Formula & Case & Functional & Remark & Result \\
\hline
bare alpha-Al2O3 (0001) & C atom (bonded to 3 H and Ga, and to Al of the surface) of intact adsorbed GaMe3, coverage 0.73 per nm² & r²SCAN+rVV10 & at best metastable, as a reacted form is lower & shortest bond length C-H 1.09 Å; longest bond length C-H 1.10 Å; bond length C-Ga 2.20 Å; bond length C-Al (to the surface) 2.10 Å; height above the adsorbate-free surface's top heavy atom 2.5 Å \\
HfO2 (amorphous, 6.7 surface OH per nm²) & C atom (in C6H18HfN3; bonded to 3 H and N; one of 6 alike) of the adsorbed product of the step O-H* + Hf(NMe2)4 → O-Hf(NMe2)3* + HNMe2, coverage 0.84 per nm² & r²SCAN+rVV10 & one small patch, and a learned potential made the glass; the product may have lower forms & shortest bond length C-H 1.09 Å; longest bond length C-H 1.10 Å; bond length C-N 1.45 Å; height above the adsorbate-free surface's top heavy atom 3.0 Å \\
bare Ru(0001) surface & C atom (in C5H7CuO2; bonded to 3 H and C; C-C 1.50 Å) of the adsorbed product of the step Cu(acac)2 → Cu(acac)* + acac*, coverage 0.99 per nm² & r²SCAN+rVV10 & the product may have lower forms & shortest bond length C-H 1.09 Å; longest bond length C-H 1.10 Å; height above the adsorbate-free surface's top heavy atom 3.6 Å \\
amorphous Si3N4 (NH2: 4.3 nm⁻², NH: 4.3 nm⁻²) & C atom (bonded to 3 H and N; C-N 1.46 Å) of intact adsorbed Hf(NMe2)4, coverage 0.86 per nm² & r²SCAN+rVV10 & one small patch, and a learned potential made the glass; the surface is metastable, as it has a lower form; a bond of the surface opens & shortest bond length C-H 1.09 Å; longest bond length C-H 1.10 Å; height above the adsorbate-free surface's top heavy atom 0.8 Å \\
bare (100) face of TiN & C atom (bonded to 3 H and Si; one of 3 alike) of intact adsorbed trimethyl(pyrrolidino)silane, coverage 0.86 per nm² & r²SCAN+rVV10 & - & shortest bond length C-H 1.09 Å; longest bond length C-H 1.10 Å; bond length C-Si 1.87 Å; height above the adsorbate-free surface's top heavy atom 2.8 Å \\
bare Mo(110) surface & C atom (bonded to 3 H and C) of intact adsorbed EtI, coverage 0.89 per nm² & r²SCAN+rVV10 & at best metastable, as a reacted form is lower & shortest bond length C-H 1.09 Å; longest bond length C-H 1.11 Å; bond length C-C 1.49 Å; height above the adsorbate-free surface's top heavy atom 3.3 Å \\
bare (110) face of RuAl & C atom (bonded to 3 H and Al) of intact adsorbed AlMe2Cl, coverage 1.00 per nm² & r²SCAN+rVV10 & at best metastable, as a reacted form is lower & shortest bond length C-H 1.09 Å; longest bond length C-H 1.10 Å; bond length C-Al 1.96 Å; height above the adsorbate-free surface's top heavy atom 3.4 Å \\
SiO2 (amorphous, 4.1 surface OH per nm²) & C atom (in a molecule with no bond to the surface; bonded to 2 H and 2 C; one of 2 alike) of intact adsorbed 3-hexyne, coverage 0.69 per nm² & r²SCAN+rVV10 & one small patch, and a learned potential made the glass; the surface is metastable, as it has a lower form & shortest bond length C-H 1.09 Å; longest bond length C-H 1.10 Å; shortest bond length C-C 1.46 Å; longest bond length C-C 1.53 Å; height above the adsorbate-free surface's top heavy atom -0.6 Å \\